Simulation summary

Na3Cu3P2Se7S [P1] was studied in PBEsol+D3 (remark: doubtful), where its hole effective mass (harmonic mean over directions) equals 1.016 m_0.

Within DFT-r2SCAN, Hg4Mg8Te7SSe4 [P3m1] is found to have a hole effective mass (harmonic mean over directions) of 0.238 m_0.

Within DFT-PBEsol, Cd8ZrTi3O16 [P2] is found to have a hole effective mass (harmonic mean over directions) of 1.518 m_0, a median of the optical transition energies of 5.865 eV and an excess enthalpy over a mechanical mixture of P4322 Cd2TiO4 and P4322 Cd2ZrO4 of 3.152 meV atom⁻¹.

A nanosheet of CaSn2S5 [Pmmn] (number of layers: 2) was studied in rVV10, where its hole effective mass (harmonic mean over directions) equals 0.709 m_0.

KBiSeTe [R3m] was studied in DFT (LDA) (remark: doubtful), where its hole effective mass (harmonic mean over directions) equals 1.657 m_0.

Within DFT (LDA), InAlSe2 [Cc] is found to have a hole effective mass (harmonic mean over directions) of 0.514 m_0.

B5P2AsSb2 [C2] was studied in SG4, where its hole effective mass (harmonic mean over directions) equals 0.304 m_0.

Cu2ZnSiS3Te [Cm] was studied in DFT-PBEsol (remark: doubtful), where its hole effective mass (harmonic mean over directions) equals 0.674 m_0.